Simulation summary

When BaSe2 (C2/c) is calculated with derived from diffusion Monte Carlo on cohesion (with LDA's fixed nodes, against r²SCAN), the cohesive-energy reduction from diffusion quantum Monte Carlo is -0.01 eV per atom.

When SbOF (P2_1/m) is calculated with derived from diffusion Monte Carlo on cohesion (with LDA's fixed nodes, against r²SCAN+rVV10), the cohesive-energy reduction from diffusion quantum Monte Carlo is 0.16 eV per atom.

When ClF5 (I4) is calculated with derived from diffusion Monte Carlo on cohesion (with LDA's fixed nodes, against r²SCAN+rVV10), the cohesive-energy reduction from diffusion quantum Monte Carlo is 0.37 eV per atom.

When NH4F (P-43m) is calculated with derived from diffusion Monte Carlo on cohesion (with LDA's fixed nodes, against r²SCAN+rVV10), the cohesive-energy reduction from diffusion quantum Monte Carlo is 0.03 eV per atom.

We ran derived from diffusion Monte Carlo on cohesion (with LDA's fixed nodes, against r²SCAN+rVV10) on α-BeCl2 and found that its cohesive-energy reduction from diffusion quantum Monte Carlo is 0.16 eV per atom.

We ran derived from diffusion Monte Carlo on cohesion (with LDA's fixed nodes, against r²SCAN) on Be2SeS (P-4m2) and found that its cohesive-energy reduction from diffusion quantum Monte Carlo is 0.17 eV per atom.

We ran derived from diffusion Monte Carlo on cohesion (with LDA's fixed nodes, against r²SCAN+rVV10) on H (P6_3/mmc) and found that its cohesive-energy reduction from diffusion quantum Monte Carlo is -0.04 eV per atom.

We ran derived from diffusion Monte Carlo on cohesion (with LDA's fixed nodes, against r²SCAN+rVV10) on Te2Br (C2/m) and found that its cohesive-energy reduction from diffusion quantum Monte Carlo is 0.18 eV per atom.